| formula | space group | case | method | remark | γ_surf [J/m2] |
|---|---|---|---|---|---|
| Ti2CAs | R-3m | (11-20) surface, 7.9 Å film | PBEsol | - | 2.08 |
| Mg4SeTe3 | R3m | (11-20) surface, film 8.9 angstroms in thickness | HSE06 | - | 0.34 |
| HfPdSi2 | Pmc21 | (010) surface, 13.9 Å film | PET-OMAD-S (machine-learned potential) | - | 2.58 |
| Nb4VMn5 | P4/mmm | (101) surface, film 8.8 angstroms in thickness | MACE-MPA-0 (machine-learned potential) | - | 2.55 |
| Ti5Ru4Ga | P4/mmm | (110) surface, film 4.3 angstroms in thickness | r2SCAN | - | 2.28 |
| FeCoNi4 | Pmm2 | (110) surface, film 8.0 angstroms in thickness | SOGGA | doubtful: it includes the strain energy of another functional's geometry | 2.51 |
| PdGaO2 | R-3m | (10-10) surface, film 8.4 angstroms in thickness | r2SCAN | - | 1.91 |
| Ag4Zn5 | I4/mmm | (100) surface, film 8.2 angstroms in thickness | r2SCAN | - | 1.05 |
| BaY2S3 | P-3m1 | (10-10) surface, film 6.9 angstroms in thickness | MACE-MPA-0 (machine-learned potential) | - | 1.08 |
| Y6MnSn2 | P-62m | (10-10) surface, 7.0 Å film | HISS | doubtful: it includes the strain energy of another functional's geometry | 1.12 |
| RuNiSi | Pnma | (001) surface, film 10.4 angstroms in thickness | PBEsol | - | 2.83 |
| Ni2AuCu | P4mm | (110) surface, film 7.7 angstroms in thickness | HSE06 | doubtful: it includes the strain energy of another functional's geometry | 0.80 |
| CaPtP | Pmc21 | (110) surface, film 3.8 angstroms in thickness | HSE06 | doubtful: it includes the strain energy of another functional's geometry | 1.06 |
| Ir8Rh | I4/mmm | (100) surface, 16.2 Å film | HISS | doubtful: it includes the strain energy of another functional's geometry | 3.62 |
| TlCl | Fm-3m | (001) surface, 15.8 Å film | PBEsol | - | 0.09 |
| Sc3BiTe2 | Immm | (001) surface, film 18.6 angstroms in thickness | HSE06 | doubtful: it includes the strain energy of another functional's geometry | 0.68 |
| Hf4CoBi2 | I4/mcm | (101) surface, film 11.5 angstroms in thickness | r2SCAN | - | 1.57 |
| SnGeSiO6 | P312 | (11-20) surface, 9.6 Å film | r2SCAN | - | 1.66 |
| Ca3SnSe4 | P4/mmm | (110) surface, film 8.8 angstroms in thickness | r2SCAN | - | 0.41 |
| Ti3Pd2 | P4/mmm | (101) surface, film 5.6 angstroms in thickness | PET-OMat-S (machine-learned potential) | - | 1.80 |
| MgYSc | P4/nmm | (100) surface, film 5.0 angstroms in thickness | SevenNet-l3i5 (machine-learned potential) | - | 0.78 |
| BaSr2Zn | P4/mmm | (110) surface, film 8.4 angstroms in thickness | optB88-vdW | doubtful: it includes the strain energy of another functional's geometry | 0.67 |
| FePt3Cu2 | Cmmm | (010) surface, film 17.5 angstroms in thickness | HSE06 | doubtful: it includes the strain energy of another functional's geometry | 1.95 |
| Ta5Fe | P4/mmm | (110) surface, film 6.7 angstroms in thickness | vdW-DF-cx | doubtful: it includes the strain energy of another functional's geometry | 3.06 |